{"compound": "underdense amorphous InGaZnO4 of density 5.53 g/cm³", "system": "Ga atom (bonded to 4 O; 2.65 Å from the defect) at interstitial H (charge -1; as H on metal; nearest metals Zn at 1.8 Å, In at 1.9 Å, Ga at 2.6 Å, Zn at 2.7 Å and Ga at 3.4 Å)", "method": "HSE06 on r2SCAN geometries", "remark": "such values missed their lab check; a learned potential made the glass; usually not the lowest form at this charge", "⁷¹Ga quadrupole coupling C_Q (eQV_zz/h) [MHz]": -24.2}
{"compound": "bilayer-stepped 4H-SiC(000-1), otherwise H-saturated", "system": "reaction SiCl3CH3(g) → SiCl2CH3* + Cl* (dissociative adsorption) at two neighbouring atoms of a step's edge (bare Si and bare Si), in-plane supercell area 2.62 nm²", "method": "rev-vdW-DF2//r2SCAN+rVV10", "remark": "r2SCAN+rVV10 missed its lab check on barriers; a barrierless path may exist; a higher saddle may lie on the way; a spin crossing wasn't calculated; a structure isn't fully relaxed; its electronic state is in doubt", "Ea from the adsorbed state [eV]": 0.21, "transition-state energy relative to the separated reactants [eV]": -0.22, "overall activation energy, largest rise from any state to a later one [eV]": 0.21}
{"compound": "self-trapped holes (a peroxide at charge +2) in amorphous In-Ga-Zn oxide (In:Ga:Zn = 4:1:1)", "system": "on atoms within a few Å of an O site at the top of the valence band, originally bonded to Zn at 1.98 Å, In at 2.05 Å, In at 2.13 Å", "method": "HSE06", "remark": "a learned potential made the glass; not checked against measurements, and a related check on crystals missed; a single hole may be bound too weakly; one site in one model", "effective correlation energy U [eV]": -1.54}
{"compound": "clean (111) facet of Ir", "system": "aniline adsorbed, in-plane cell area 1.02 nm²", "method": "transition-state theory on rev-vdW-DF2//r2SCAN+rVV10", "remark": "this method missed its lab check on desorption", "Arrhenius activation energy of molecular desorption at 250 °C [eV]": 2.37, "base-10 logarithm of the rate constant for desorption of the intact molecule in s⁻¹ at 150 °C": -7.8, "base-10 logarithm of the rate constant for desorption of the intact molecule in s⁻¹ at 250 °C": -2.3, "base-10 logarithm of the rate constant for desorption of the intact molecule in s⁻¹ at 350 °C": 1.3, "base-10 logarithm of the rate constant for desorption of the intact molecule in s⁻¹ at 450 °C": 4.0}
{"compound": "bixbyite In2O3", "system": "C incorporated on the O sublattice, at the chemical-potential limit giving the lowest formation energy, Δμ(C) = 0 eV, Δμ(O) = -3.07 eV (elemental references)", "method": "r2SCAN with HSE06 band edges", "remark": "an unsure finite-size correction; not checked against measurements", "defect formation energy of the +4 charge state for EF at the valence band edge [eV]": -4.75}
{"compound": "polycrystalline CsCl-type RhAl interconnect line with no liner", "system": "2:1 depth:width trench, 295 K, diffuse surface scattering, grain length = wire width", "method": "LAK + a Boltzmann-Landauer line model", "remark": "not checked against measurements; some of the line model's inputs missed their lab checks; the grain boundaries' resistance may not be converged", "normalized line resistance R/L for a 8 nm trench width [Ω/μm]": 6150, "normalized line resistance R/L for a 10 nm trench width [Ω/μm]": 3210, "normalized line resistance R/L for a 15 nm trench width [Ω/μm]": 992, "normalized line resistance R/L for a 20 nm trench width [Ω/μm]": 435, "normalized line resistance R/L for a 50 nm trench width [Ω/μm]": 33.6}
{"compound": "reaction RuO(tmm)* → RuO* + tmm* on Ru(10-11)", "system": "tmm: trimethylenemethane", "method": "RPBE//rev-vdW-DF2", "remark": "DFT didn't follow the whole path", "Ea from the adsorbed reactant [eV]": 0.64}
{"compound": "β-Si3N4", "system": "Mg incorporated on the Si sublattice, charge state -2, free-carrier scattering neglected, defect concentration 1 × 10²⁰ cm⁻³, directionally averaged", "method": "HSE06 (partly with r2SCAN force constants) + T-matrix and Boltzmann transport", "remark": "the same calculation in r2SCAN missed its lab check on dopants that give free carriers; this method makes the pure crystal's conductivity far too high", "lattice thermal conductivity κL at room temperature in the mass-only approximation for defect scattering [W/(m K)]": 202}
{"compound": "amorphous HfO2 with 6.7 OH/nm²", "system": "tetrakis(ethylmethylamido)hafnium adsorbed on a full inhibitor layer of butanethiol (bound by BuSH + OH* → C4H9S* + H2O; 3.3 per nm²), less one molecule per cell,, 1.19 nm² supercell, gas pressure 10 Pa", "method": "transition-state theory on rev-vdW-DF2//r2SCAN+rVV10", "remark": "not checked against measurements; one patch of a glass that a learned potential made; with estimated vibrations", "log10(θ) at adsorption-desorption equilibrium for the intact molecule, 250 °C, reactions ignored": -7.7}
{"compound": "perovskite-type SrTiO3", "system": "epitaxial (001) film, -2% in-plane biaxial strain, I4cm symmetry", "method": "r2SCAN+rVV10", "remark": "not checked against measurements", "elastic strain energy relative to the stress-free state [meV per formula unit]": 40.1, "mean in-plane stress (positive for tension) [GPa]": -5.9}
{"compound": "wurtzite GaN", "space_group": "P63mc", "system": "interstitial W, charge +3, spin 1/2, about Cs symmetry, nucleus: N with 3 Ga at 1.96 to 1.98 Å and 1 W at 1.98 Å, 1.98 Å from the atom with the most spin, mean of 2 alike", "method": "r2SCAN on HSE06 geometries", "e²Qq/h (¹⁴N) [MHz]": 0.94, "N↑ − N↓ in the atom's Voronoi cell [electrons]": 0.054}
{"compound": "Ge-Si bond breaking by HF2⁻(aq) in SiGe modeled as a Ge(SiH3)(OH)2-SiH3 cluster", "system": "1 further explicit water, etchant at 1 mol/L, associative path", "method": "PBE0-D3(BJ)/SMD//B3LYP-D4", "remark": "this method missed its lab check; with so few waters the separated reactants lie too high, so the etchant seems too reactive", "free energy of the pre-reaction complex with respect to the isolated reactants at 25 °C [kJ/mol]": 11.5, "first transition-state free energy referenced to the reactants at infinite separation (germanium–fluorine bond formation, 25 °C) [kJ/mol]": 55.4, "ΔG for forming the first intermediate, an adduct, from the separate reactants at 25 °C [kJ/mol]": 40.6, "G(INT2) − G(separated reactants) at 25 °C (bond broken, new group on the center) [kJ/mol]": 119.7, "TS3 Gibbs energy vs. free reactants (3 H transfers, 25 °C) [kJ/mol]": 123.9, "Gibbs energy ΔG of the post-reactive complex relative to the reactants at infinite separation (25 °C) [kJ/mol]": -9.4}